Calculated properties

We ran DFT-r2SCAN on a Ga atom (bonded to 4 O; 3.86 Å from the defect) at interstitial H (charge +1; as a hydroxyl; nearest metals Zn at 2.3 Å, Ga at 2.6 Å, In at 2.6 Å, In at 2.7 Å and Ga at 2.9 Å) in a-InGaZnO (In:Ga:Zn = 2:3:1) (remark: not checked against measurements; a learned potential made the glass; without the cell's charged background, about 0.2 eV higher per unit of positive charge; with the core hole its sign may differ) and found that its initial-state Ga 1s binding energy relative to the average for gallium in the defect-free film is -0.48 eV and its initial-state Ga 1s core-level shift (CLS) from the same atom's binding energy in the pristine structure is 0.10 eV. We ran r2SCAN+rVV10 on a shorted capacitor of polar (Pca21) Hf0.5Zr0.5O2 (111) between Pt(111) electrodes (6 cation planes thick, ordered alloy, fcc Pt strained to fit the film, abrupt single-domain model, polarization counted from cubic fluorite, with 1/2 O added and 1/2 H added for each outermost cation at its top interface, polarized away from the top interface, at the interface that the polarization points toward) (remark: not checked against measurements; an electrode reconstructed) and found that its surface density of contacts between the film's Hf and the electrode's Pt is 13.3 per nm², its min. contact length (film Hf to electrode Pt) is 2.91 Å and its interatomic distance averaged over Hf(film)···Pt(electrode) contacts is 3.29 Å. We ran PW6B95-D3(BJ)//ωB97X-D3(BJ) on the post-reaction complex of the ligand exchange MoH3Cl2 + SiH4 → MoH4Cl + SiH3Cl in the gas phase (spin-1/2 state) (remark: not checked against measurements) and found that its relative enthalpy ΔH at 298 K (isolated reactants taken as zero) is -10.9 kJ/mol. When an N atom (bonded to H, C and Si, and to Ta of the surface; one of 2 alike) of intact adsorbed SiH2(NHtBu)2 on clean c-TaN(100) with a distorted structure (coverage 0.65 × 10¹⁴ cm⁻²) is calculated with PBEsol ΔSCF on r2SCAN+rVV10 geometries (remark: its lab check passed, but had no case like this; the thin slab distorts; the surface is metastable, as it has a lower form; the slab is probably too thin, so it may be 0.4 eV off; the hole is probably overscreened in this small cell), the N 1s binding energy (referenced to the Fermi level, calibrated to one measured line) is 399.86 eV and the N 1s BE shift from the substrate signal is 1.23 eV. When the reaction Ir(hfac)(CO)2* + O* → Ir(CF3C(O)CC(CF3)O)(CO)2* + OH* on Ir(211) precovered with 5.5 O per nm² (1.82 nm² cell, hfac: hexafluoroacetylacetonate) is calculated with harmonic transition-state theory on optB88-vdW//rev-vdW-DF2 (remark: the same calculation in rev-vdW-DF2 missed its lab check on clean surfaces' barriers; the layer rearranges into a higher form than its reference, and a lower one may exist; the search may have missed a lower arrangement of the layer; may be too fast, as any rise to the separated fragments isn't counted), the lg(k_f/s⁻¹) at 200 °C, site-normalised, unit coverages is 5.3, the lg(k_f/s⁻¹) at 300 °C, site-normalised, unit coverages is 6.7 and the lg(k_f/s⁻¹) at 400 °C, site-normalised, unit coverages is 7.7. When a Zn atom (bonded to 4 O; 3.77 Å from the defect) at an O vacancy with one H 3.6 Å away (charge -1; as H on metal; the missing O was bonded to 2 In and 2 Zn; the metals nearest to the vacant site are In at 1.8 Å, In at 2.1 Å, Zn at 2.3 Å, Zn at 2.4 Å and In at 3.5 Å) in a-InGaZnO (In:Ga:Zn = 1:1:4) is calculated with DFT-r2SCAN (remark: not checked against measurements; a learned potential made the glass; it may ionize in a larger cell; metals trap two of the electrons, and in HSE06 such forms are almost never as stable as charge +1; without the cell's charged background, about 0.2 eV higher per unit of positive charge; with the core hole its sign may differ), the initial-state Zn 1s binding energy relative to the average for zinc in the defect-free film is -0.25 eV and the initial-state Zn 1s core-level shift (CLS) from the same atom's binding energy in the pristine structure is -0.19 eV. When a N interstitial defect in zircon (ZrSiO4) is calculated with r2SCAN with HSE06 band edges (remark: a lower state may be missing; the guest may have taken a host atom's site; the host's gap may be too narrow), the (-3/-1) defect level above the top of the valence band is 4.35 eV and the (-3/-1) defect level below the bottom of the conduction band is 2.10 eV. We ran DFT-r2SCAN on a near-interface V_Al in a pseudomorphic Al0.5Ga0.5N/GaN(0001) heterostructure (interface 2: N-polar GaN(000-1) in contact with Al0.5Ga0.5N, site 3.5 Å into Al0.5Ga0.5N with 4 N neighbours) (remark: one site in one model; one charge is only metastable; the defect moves or rebonds away from this site; not converged with the cell's size; the same calculation in HSE06 missed its lab check) and found that its defect transition level (+4/+3) above E_V of GaN is -0.61 eV and its defect transition level (+3/0) above E_V of GaN is -0.05 eV. When zinc blende GaN with Mg on 8.33% of the cation sites and Ta on 4.17% of the cation sites (stress-free, one quasi-random Ga42Mg4Ta2N48 cell) is calculated with DFT-r2SCAN (remark: not checked against measurements), the total energy relative to the wurtzite structure is 53.9 meV per formula unit. We ran DFT-PBEsol on a He interstitial defect in cubic boron monoarsenide in F-43m, #216 (in the lowest-lying minimum on its diffusion path) (remark: not checked against measurements) and found that its principal value of the isotropic elastic dipole tensor, P, for q = 0 (positive = expansive) is 4.0 eV. We ran optB88-vdW//rev-vdW-DF2 on Ni(tmeda)Cl2 adsorbed on Ni/Si-terminated NiSi(111) precovered with 5.2 Cl per nm² (1.54 nm² cell, tmeda: tetramethylethylenediamine) (remark: the same calculation in rev-vdW-DF2 missed its lab check on clean surfaces; the layer rearranges into a higher form than its reference, and a lower one may exist; the search may have missed a lower arrangement of the layer) and found that its adsorption energy ΔE_ads (exothermic negative) is -1.41 eV. We ran PBE0-D3(BJ) on r2SCAN+rVV10 geometries on the reaction Y-O + NH3 → Y-NH2 + H-O of one molecule with one Y-O bond in amorphous phase of Y2Si2O7 (one selected 2.26 Å bond with a low TS and a low product, the attacked Y bonded to 8 O, the leaving O bonded to 1 Si and 2 Y at 98° and 141° to the bond) (remark: barely checked against measurements; a learned potential made the glass; other bonds change too; probably about 0.2 eV too low, to judge by coupled cluster on molecules; the search is unsure in glasses with a metal; the attacked bond doesn't fully break) and found that its E_TS (vs. free gas + empty glass) is -0.18 eV and its energy barrier relative to the most stable pre-reaction complex at the bond is 0.62 eV. When RuSi in Pm-3m is calculated with DFT-r2SCAN, the B_0 is 279 GPa. When the band of the Si-H stretch of SiH bonded to three Ru (one mode per cell) at the reacting site before the step SiH2* → SiH* + H* (earlier: SiH4 dissociates at its bond to H, then the fragment gives H to the face) on clean (0001) surface of ruthenium (cell area 1.0 nm²) is calculated with rev-vdW-DF2 (remark: one H had left the Si atom beforehand, which the equation doesn't show), the mean length of the bonds involved in the stretch is 1.503 Å. We ran DFT-HSE06 on Si on C's site near the interface of SiO2 on 4H-SiC(1-100) (2.1 Å into the 4H-SiC from interface 2, at a site bonded to 4 Si) (remark: one site in one model; a metastable level; includes a wider rearrangement of the stack; its depth differs with its charge; this method missed its lab check; includes rebonding) and found that its optical transition level for charge +2 → +1 above E_V of 4H-SiC is 2.76 eV, its reorganization energy in the final charge state, q = +2 → +1 is 1.56 eV and its mass-weighted displacement ΔQ between charge states +2 and +1 is 25.0 amu^½ Å. We ran harmonic transition-state theory on r2SCAN+rVV10//rev-vdW-DF2 on Al(CH3)F(ads) → AlF(ads) + CH3(ads) on Ni2Al3(10-11) with Al termination (remark: the same calculation in rev-vdW-DF2 missed its lab check on barriers; the barrier may be too low, as DFT didn't follow the whole path) and found that its log10 of the forward rate constant in s⁻¹ at 200 °C is 7.3, its log10 of the forward rate constant in s⁻¹ at 300 °C is 8.3, its log10 of the forward rate constant in s⁻¹ at 400 °C is 9.0 and its log10 of the reverse rate constant in s⁻¹ at 300 °C, per site at unit coverages is 6.4.